| formula | symmetry | system | method | theoretical minimum vertical band gap [eV] |
|---|---|---|---|---|
| GaB3N2P2 | No. 187 | constrained to the AlB3N2P2 lattice | HSE03 | 0.943 |